First-principles data

Task: estimate the LDA result for N substituting for Se in Sc2CuSe in P21/m (1 in 8).
Answer: density of states within about 0.4 eV of the Fermi level 0.721 states/eV per atom

Task: estimate the r2SCAN+rVV10 result for Li$_\text{Ni}$ in L12 trinickel silicide (1 in 24).
Answer: density of states within about 0.4 eV of the Fermi level 0.504 states/eV per atom

Task: estimate the PBEsol result for Co$_{4}$NiSi$_{10}$ in I4/mmm.
Answer: density of states within about 0.4 eV of the Fermi level 0.296 states/eV per atom, shear modulus (Hill average) 81.13 GPa, Young's modulus (Hill average) 213.2 GPa, elastic constant C11 314.8 GPa, elastic constant C12 103.1 GPa and elastic constant C13 155.2 GPa

Task: estimate the TPSS result for Li$_\text{Sn}$ in tin carbide (SnC) in R-3m (1 in 14).
Answer: density of states within about 0.4 eV of the Fermi level 0.170 states/eV per atom